At the HISS level, In-for-As substitution near the interface of HfO₂ with In-terminated InAs(001) (1.1 Å into the InAs from interface 2, the lower cation-terminated (001) face of InAs against HfO2, at a site bonded to 4 In) (remark: one site in one model; a metastable level in HSE06; includes a wider rearrangement of the stack; not converged with the cell's size; the same calculation in HSE06 missed its lab check) shows a transition level above valence band of InAs (+3/+2) of 0.06 eV. At the HISS level, a single O vacancy near where Al₂O₃ meets the In-terminated (001) face of InAs (4.5 Å into the amorphous Al2O3 from interface 2, the lower cation-terminated (001) face of InAs against Al2O3, at a site bonded to 3 Al) (remark: one site in one model; one charge is only metastable; the same calculation in HSE06 missed its lab check) shows a transition level above valence band of InAs (+1/0) of 0.59 eV.